DFT results

Compound & Case & Method & Remark & Result \\
\hline
the aqueous cleavage of the Ti-O bond of TiF3-OSi(OH)3 (a cluster model of a silicate of Ti) by water & 3 further explicit waters, in pure water, hydrolysis & ωB97M-V/C-PCM//B3LYP-D4 & this method missed its lab check; includes the metal's uptake of water; the metal may hold too few waters; forms with a further bridge, which can be much lower, were left out & Gibbs energy of the reactant complex relative to the separated reactants (25 °C) -59.6 kJ/mol; Gibbs energy of the product complex relative to the separated reactants (25 °C) -32.3 kJ/mol \\
the aqueous cleavage of the Zn-Se bond of Zn(OH)(H2O)2-SeH (a cluster model of ZnSe) by acid hydrolysis with H3O⁺ & 3 further explicit waters, etchant at 1 mol/L, hydrolysis & PBE0-D3(BJ)/SMD//B3LYP-D4 & this method missed its lab check; includes the metal's uptake of water; the metal may hold too few waters & Gibbs energy of the reactant complex relative to the separated reactants (25 °C) -46.8 kJ/mol; Gibbs energy of the transition state relative to the separated reactants (Zn-Se breaks, 25 °C) 8.0 kJ/mol; Gibbs energy of the product complex relative to the separated reactants (25 °C) -8.8 kJ/mol \\
cleavage of the Si–O bond in Si(OSiH3)2(CH3)-OSiH3, a molecular model of low-k organosilicate glass, by aqueous H3PO4 + H3O⁺ & 3 more waters included explicitly, 1 mol dm⁻³ etchant with its components already associated, proceeds directly with no adduct & PBE0-D3(BJ)/SMD//B3LYP-D4 & this method missed its lab check & Gibbs energy of the reactant complex relative to the separated reactants (25 °C) 29.4 kJ/mol; Gibbs energy of the transition state relative to the separated reactants (Si-O forms, Si-O breaks and 2 H transfers, 25 °C) 80.0 kJ/mol; Gibbs energy of the product complex relative to the separated reactants (25 °C) 30.3 kJ/mol \\
the aqueous cleavage of the Si-O bond of Si(CH3)2(OH)-OSi(OH)3 (a cluster model of a low-k organosilicate) by two HF & 3 further explicit waters, etchant at 1 mol/L, its parts already together, associative path & PBE0-D3(BJ)/SMD//B3LYP-D4 & this method missed its lab check & Gibbs energy of the reactant complex relative to the separated reactants (25 °C) 8.6 kJ/mol; Gibbs energy of the first transition state relative to the separated reactants (Si-F forms, 25 °C) 68.4 kJ/mol; Gibbs energy of the intermediate relative to the separated reactants (adduct, 25 °C) 47.7 kJ/mol; Gibbs energy of the second transition state relative to the separated reactants (Si-O breaks and 2 H transfers, 25 °C) 66.6 kJ/mol; Gibbs energy of the product complex relative to the separated reactants (25 °C) 10.5 kJ/mol \\